DFT results

HSE06@PBE gives a freestanding sheet of PbO a calculated band gap E<sub>g</sub> of 3.74 eV.

revPBE predicts that orthorhombic FePI [Pmn2<sub>1</sub>] (uniaxial strain ε = -2% along [010]) has a calculated band gap E<sub>g</sub> of 0.30 eV.

AM05 predicts that Sr2HfZrO6 [P4/mmm] has a calculated band gap E<sub>g</sub> of 3.41 eV.

LDA (VWN)+SOC predicts that cubic V<sub>2</sub>MoRu [Fm-3m] (under 6 GPa) has a calculated band gap E<sub>g</sub> of 0.00 eV.